compound; symmetry; functional; result
B6ClK3O10; R3m; r2SCAN shifted to the HSE06 gap; "no(589 nm) 1.59; refractive index n in the crystallographic c direction at λ = 589 nm 1.55"
Ge9Li4O20; C2; r2SCAN shifted to the HSE06 gap; "RI at 589 nm (vibration direction 37° from a) 1.75; index of refraction for b-polarized light (589 nm) 1.76; refractive index at 589 nm at 38° to the c axis 1.79"
CaCrO3; C2/c; r2SCAN+U shifted to the HSE06 gap; "refractive index at 589 nm at 3° to the c axis 2.66; index of refraction for b-polarized light (589 nm) 2.85; refractive index at 589 nm nearly parallel to a* 3.77"
Cs8In2O7; P2_1/c; r2SCAN+rVV10 shifted to the HSE06 gap; "index of refraction for b-polarized light (589 nm) 1.89; RI at 589 nm (vibration direction 12° from a) 1.89; refractive index at 589 nm at 41° to the c axis 1.92"
MgMn5O8; I-4m2; r2SCAN+U shifted to the HSE06 gap; "no(589 nm) 2.29; refractive index n in the crystallographic c direction at λ = 589 nm 1.96"
Co3Li2MnO8; C2/m; r2SCAN+U shifted to the HSE06 gap; "index of refraction for b-polarized light (589 nm) 2.50; RI at 589 nm (vibration direction 21° from a) 2.60; refractive index at 589 nm at 56° to the c axis 2.77"
F5GeSb; P1; r2SCAN+rVV10 shifted to the HSE06 gap; "refractive index at 589 nm at 32° to the c axis 1.67; refractive index n at 32° from [010] (λ = 589 nm) 1.75; RI at 589 nm (vibration direction 55° from a) 1.75"
CsNdS4Sn; P2_1/m; r2SCAN+rVV10 shifted to the HSE06 gap; "refractive index at 589 nm at 35° to the c axis 2.25; index of refraction for b-polarized light (589 nm) 2.28; RI at 589 nm (vibration direction 17° from a) 2.37"
GeHfHgO5; C2/c; r2SCAN shifted to the HSE06 gap; "RI at 589 nm (vibration direction 23° from a) 1.91; refractive index at 589 nm at 50° to the c axis 1.94; index of refraction for b-polarized light (589 nm) 2.08"
C2Cl6; Pnma; r2SCAN+rVV10 shifted to the HSE06 gap; "index of refraction for a-polarized light (589 nm) 1.82; index of refraction for b-polarized light (589 nm) 1.83; refractive index n in the crystallographic c direction at λ = 589 nm 1.70"
BHNa2O3; Pnma; r2SCAN shifted to the HSE06 gap; "index of refraction for a-polarized light (589 nm) 1.54; index of refraction for b-polarized light (589 nm) 1.47; refractive index n in the crystallographic c direction at λ = 589 nm 1.55"
C14H18Br2I2N2; P-1; r2SCAN+rVV10 shifted to the HSE06 gap; "RI at 589 nm (vibration direction 30° from a) 1.62; refractive index n at 46° from [010] (λ = 589 nm) 1.90; refractive index at 589 nm at 43° to the c axis 2.34"
Cs2F7KSn2; C2/m; r2SCAN shifted to the HSE06 gap; "RI at 589 nm (vibration direction 3° from a) 1.63; n (λ = 589 nm, E nearly ⊥ ab) 1.66; index of refraction for b-polarized light (589 nm) 1.68"
Ba2Cu2PuSe5; C2/m; r2SCAN+rVV10 shifted to the HSE06 gap; "refractive index at 589 nm at 3° to the c axis 2.60; refractive index at 589 nm nearly parallel to a* 2.77; index of refraction for b-polarized light (589 nm) 2.96"
Br2PdTe; P-1; r2SCAN+rVV10 shifted to the HSE06 gap; "refractive index n at 29° from [010] (λ = 589 nm) 4.01; RI at 589 nm (vibration direction 34° from a) 4.20; RI at 589 nm (vibration direction 59° from a) 5.25"
Ag2GaS4Sb; Pmn2_1; r2SCAN shifted to the HSE06 gap; "index of refraction for a-polarized light (589 nm) 3.59; index of refraction for b-polarized light (589 nm) 2.68; refractive index n in the crystallographic c direction at λ = 589 nm 2.85"